Simulation summary

1. monoclinic HfO2 (space group P21/c), F on O's site next to In on Hf's site, charge -1, spin 1/2, on the O site with 3 Hf at a mean 2.08 Å, about C1 symmetry, nucleus: O with 3 Hf at 2.10 to 2.16 Å and 1 In at 2.33 Å, 2.33 Å from the atom with the most spin: HSE06 (remark: this charge is never the stable one) principal ¹⁷O hyperfine value (smallest in size) -111 MHz, principal ¹⁷O hyperfine value (middle in size) -112 MHz, principal ¹⁷O hyperfine value (largest in size) -131 MHz, core-polarization part of the isotropic ¹⁷O hyperfine coupling 3.14 MHz
2. amorphous In-Ga-Zn oxide (In:Ga:Zn = 1:3:6), Ga atom (bonded to 4 O; 3.77 Å from the defect) at an O vacancy with one H 2.9 Å away (charge -1; as H on metal; the missing O was bonded to 1 Ga and 2 Zn; the metals nearest to the vacant site are Ga at 1.5 Å, Zn at 1.7 Å, Zn at 1.8 Å, Zn at 2.7 Å and Ga at 3.3 Å): r2SCAN (remark: not checked against measurements; a learned potential made the glass; metals trap two of the electrons, and in HSE06 such forms are almost never as stable as charge +1; without the cell's charged background, about 0.2 eV higher per unit of positive charge; with the core hole its sign may differ) initial-state Ga 1s binding-energy shift (relative to its element's mean in the defect-free film) -0.19 eV, initial-state Ga 1s binding-energy shift (relative to the same atom without the defect) -0.24 eV
3. Si substituting for Rh at the Σ3 (111)[11̄0] symmetric tilt grain boundary in RhAl with the CsCl structure, one solute atom per 0.61 nm²: r2SCAN (remark: not checked against measurements; the fracture surfaces are metastable) Rice-Wang change in the work of separation per solute atom (negative if embrittling) (solute at its most stable site on either fracture surface) -1.55 eV, change in the work of separation per area (solute at its most stable site on either fracture surface) -0.40 J/m²
4. amorphous Si₂N₂O with surface densities of 1.7 NH₂, 3.4 OH and 3.4 NH per nm², F atom (bonded to W; one of 6 alike) of intact adsorbed WF6, coverage 0.85 per nm²: PBEsol ΔSCF on r²SCAN+rVV10 geometries (remark: its lab check passed, but had no case like this; one small patch, and a learned potential made the glass; the surface is metastable, as it has a lower form; a bond of the surface opens; less sure, as electrons probably drifted into a level that the hole pulls down) core-level F 1s binding energy (from the vacuum level of the adsorbate-free surface, calibrated to one measured line) 689.51 eV
5. cubic Au (space group Fm3̄m, No. 225), V_Au–Cᵢ pair: RPBE (remark: not checked against measurements) formation energy relative to that of C's most stable site 0.17 eV
6. a-InGaZnO₄ at a low density of 4.75 g/cm³, In atom (bonded to 4 O and 1 H; to 5 O without the defect; 1.93 Å from the defect) at an O vacancy holding one H (charge -1; as H on metal; the missing O was bonded to 3 In; nearest metals In at 1.7 Å, In at 1.7 Å, In at 2.2 Å, Zn at 3.1 Å and Zn at 3.3 Å): r2SCAN (remark: such values missed their lab check, which had only other elements; a learned potential made the glass; it may ionize in a larger cell; metals trap two of the electrons, and in HSE06 such forms are almost never as stable as charge +1) quadrupole coupling C_Q of ¹¹⁵In 212 MHz, field-gradient asymmetry η 0.49
7. tetragonal MoSi₂ (space group I4/mmm, No. 139), B bound to the Mo vacancy, B next to 4 Si and 3 Mo: r2SCAN (remark: not checked against measurements) binding energy of interstitial B to the vacancy (positive if they attract, without zero-point energy) 0.67 eV, binding energy of interstitial B to the vacancy (positive if they attract, with zero-point energy) 0.67 eV
8. bare Ag(111), ordered monolayer of the amine C18H39N (R-NH2 → RNH2*, R = octadecyl): optB88-vdW on rev-vdW-DF2 geometries (remark: this kind of calculation missed its lab check; at one density or more, not every molecule is bonded to the surface) packing density with the lowest energy per molecule (out of 3.97, 4.63 and 5.56) 5.56 molecules/nm²
9. hydroxylated β-Ga2O3(010), with 5.8 terminal OH and 5.8 bridging OH per nm², reaction O-H* + In(acac)3 → O-In(acac)2* + Hacac (first ligand exchange), 1.37 nm² cell: r²SCAN+rVV10 (remark: not checked against measurements) reaction energy (from the separated reactants to the separated products) -0.97 eV, reaction energy (from the separated reactants to the separated products, at the best site found) -1.33 eV, reaction energy (from the separated reactants to the adsorbed products, before desorption) -1.77 eV, desorption energy of the gaseous product 0.80 eV
10. bare Ge(100), with buckled dimers (p(2×2)), surface Ge atom (bonded to 4 Ge, and to Al of the adsorbate; 1.6 Å below the adsorbate-free surface's top heavy atom) beside intact adsorbed AlMe3, coverage 0.78 per nm²: PBEsol ΔSCF on r²SCAN+rVV10 geometries (remark: its lab check passed, but had no case like this; a 3p hole stands in for the 3d one; at best metastable, as a reacted form is lower) core-level Ge 3d5/2 binding energy (from the vacuum level of the adsorbate-free surface, calibrated to one measured line) 34.00 eV, core-level Ge 3d5/2 binding-energy shift (relative to the substrate's own line) 0.18 eV
11. the reaction Hf(HN(CH3)2)(N(CH3)2)3N* → Hf(N(CH3)2)3N* + HN(CH3)2* on Hf/N-terminated HfN(100): harmonic transition-state theory on RPBE//rev-vdW-DF2 (remark: only an estimate, as no saddle converged) log10 of the forward rate constant in s⁻¹ (200 °C) 13.0, log10 of the forward rate constant in s⁻¹ (300 °C) 13.1, log10 of the forward rate constant in s⁻¹ (400 °C) 13.1, log10 of the backward rate constant in s⁻¹ (300 °C, per site at unit coverages) 3.8
12. CuAu-type InGaAs₂, V_In–Te_As pair, In and Ga in alternate (001) planes (the real alloy is mostly random), charge -2, atom: Te with 2 Ga at 2.68 Å and 1 In at 2.81 Å, part of the defect: PBEsol ΔSCF on r²SCAN geometries (remark: such values missed their lab check, which had only other elements; one k-point can split like atoms by about 0.3 eV) core-level Te 3d binding-energy shift (relative to Te on As's site at charge +1) -0.91 eV
13. amorphous gallium-zinc oxide (1:5 Ga:Zn), O atom (neighbours Ga at 1.84 Å (which has 3 O), Ga at 1.88 Å (4 O), Zn at 2.05 Å (4 O); 2.51 Å from the defect) at an O vacancy (charge +1; the missing O was bonded to 1 Ga and 3 Zn; nearest metals Ga at 1.7 Å, Zn at 2.0 Å, Zn at 2.6 Å, Zn at 2.8 Å and Ga at 3.2 Å): HSE06 on r²SCAN geometries (remark: not checked against measurements; a learned potential made the glass; this form is never the stable one in HSE06) isotropic ¹⁷O hyperfine coupling -36.0 MHz, principal ¹⁷O hyperfine value (smallest in size) -18.6 MHz, principal ¹⁷O hyperfine value (middle in size) -19.3 MHz, principal ¹⁷O hyperfine value (largest in size) -70.0 MHz
14. tetragonal Ru₂Al₃ (space group I4/mmm, No. 139), free-standing (001) slab, 1.43 nm thick,, 10 atomic layers, both faces Al-terminated and cut 1.26 Å above the next Ru layer, 300 K, current along [010]: PBEsol + non-self-consistent spin-orbit coupling on rescaled r²SCAN geometries (remark: not checked against measurements) ballistic conductance per width (Fermi level shifted by -0.2 eV) 10.4 G₀/nm, ballistic conductance per width (Fermi level shifted by -0.1 eV) 9.55 G₀/nm, ballistic conductance per width (Fermi level shifted by +0.1 eV) 8.61 G₀/nm, ballistic conductance per width (Fermi level shifted by +0.2 eV) 8.12 G₀/nm
15. amorphous indium-zinc oxide (2:1 In:Zn), O atom (bonded to 1 In and 2 Zn; 3.18 Å from the defect) at interstitial H (charge -1; as a hydroxyl; nearest metals Zn at 2.4 Å, In at 2.6 Å, In at 2.7 Å, Zn at 2.8 Å and In at 2.9 Å): LAK on r²SCAN geometries (remark: such values missed their lab check; a learned potential made the glass; it may ionize in a larger cell; metals trap two of the electrons, and in HSE06 such forms are almost never as stable as charge +1; includes a lasting rearrangement of the glass) quadrupole coupling C_Q of ¹⁷O 1.72 MHz
16. o-phase Hf₀.₅Zr₀.₅O₂(100) on an amorphous SiO₂ layer, O atom (bonded to 1 Si at 1.59 Å and 1 Hf at 2.03 Å with an angle of 119°; 2.6 Å from the defect's centre; 1.1 Å into the amorphous SiO2 from the interface) at an O vacancy with added N (charge +1; 0.6 Å into the orthorhombic Hf0.5Zr0.5O2 from the interface) in a stack: HSE06 ΔSCF (remark: atoms' shifts narrowly missed their lab check; one small model of the interface; the alloy is an ordered stand-in; includes a wider rearrangement of the stack; includes this model's interface dipole) core-level O 1s binding-energy shift (relative to the mean line inside the orthorhombic Hf0.5Zr0.5O2 without the defect) 0.30 eV
17. amorphous gallium-zinc oxide (1:2 Ga:Zn), Zn atom (bonded to 5 O; 3.80 Å from the defect) at interstitial H (charge -1; as a hydroxyl; nearest metals Zn at 2.4 Å, Zn at 2.4 Å, Zn at 2.4 Å, Zn at 2.7 Å and Ga at 2.9 Å): HSE06 on r²SCAN geometries (remark: such values missed their lab check; a learned potential made the glass; it may ionize in a larger cell; metals trap two of the electrons, and in HSE06 such forms are almost never as stable as charge +1; includes a lasting rearrangement of the glass) quadrupole coupling C_Q of ⁶⁷Zn 13.7 MHz
18. reaction PtCl2(CO)2* + Si* → PtCl(CO)2* + SiCl* on Si-terminated PtSi(011) (axes b < a < c) precovered with 15.8 Si per nm², 1.58 nm² cell: harmonic transition-state theory on RPBE//rev-vdW-DF2 (remark: the surface itself rearranges; an adsorbed state may be short-lived; the search may have missed a lower arrangement of the layer; a lower path, on which other bonds change too, may exist; the barrier may be too low, as DFT didn't follow the whole path; DFT didn't follow the whole path; may be too fast, as any rise to the separated fragments isn't counted; further bonds break past the saddle) log10 of the forward rate constant in s⁻¹ (200 °C, per site at unit coverages) 0.7, log10 of the forward rate constant in s⁻¹ (300 °C, per site at unit coverages) 2.9, log10 of the forward rate constant in s⁻¹ (400 °C, per site at unit coverages) 4.4
19. H-occupied O vacancy in amorphous In-La oxide with In:La = 5:1: HSE06 (remark: a learned potential made the glass; not checked against measurements; in r2SCAN it would probably ionise first at some sites) standard deviation over sites of the lowest single-hop barrier (charge +1, from H on metal to a hydroxyl) 0.33 eV, standard deviation over sites of the lowest single-hop barrier (charge +1, H moves among the metals) 0.43 eV
20. the aqueous cleavage of the Si-Ge bond of Si(OH)F2-GeH3 (a cluster model of SiGe) by OH⁻, 3 further explicit waters, etchant at 1 mol/L, associative path: r²SCAN-D4/SMD//B3LYP-D4 (remark: this method missed its lab check) Gibbs energy of the product complex relative to the separated reactants (25 °C) -142.8 kJ/mol
21. germanium-doped AlSb (F-43m) with a dopant concentration of 2.7×10²⁰ atoms/cm³ (1.56% of the antimony replaced), periodic array of neutral dopants, at the undoped r2SCAN+rVV10 lattice, no spin-orbit coupling: LAK on r²SCAN geometries (remark: not checked against measurements) Fermi level below the valence band edge (undoped host with as many holes in rigid bands) 0.115 eV, density of states at the Fermi level (undoped host with as many holes in rigid bands) 3.6e+21 per eV per cm³
22. Si (space group Fd3̄m, No. 227), periodically ordered alloy containing 1 Te_Si per 16 Si lattice sites, neutral Si15Te cell of symmetry R3m, in tension along [111], other stresses relaxed: r2SCAN (remark: the cell distorts with no load, and only one orientation of that was followed; a metastable form, as the cell has a lower one with no load) transverse strain (perpendicular to the load and to [1-10], at 1% tensile strain) -0.2 %, transverse strain (perpendicular to the load and to [1-10], at 2.5% tensile strain) -0.5 %, transverse strain (perpendicular to the load and to [1-10], at 5% tensile strain) -1.0 %, transverse strain (perpendicular to the load and to [1-10], at 7.5% tensile strain) -1.4 %, transverse strain (perpendicular to the load and to [1-10], at 10% tensile strain) -1.6 %, transverse strain (perpendicular to the load and to [1-10], at 12.5% tensile strain) -1.8 %
23. bilayer of GaSe-type Ga2SeTe (Se-Ga-Ga-Te from the bottom) in AbbA CaaC stacking, sites lettered from the bottom, anions in capitals: HSE06-D3(BJ) on r²SCAN+rVV10 geometries (remark: not checked against measurements) electrostatic potential step (vacuum above minus below) 677.9 mV
24. tetragonal Al₂SbAs (space group P4̄m2, No. 115), In_Al, an ordered alloy: r²SCAN+rVV10 with HSE06 band edges only stable charge 0.00 e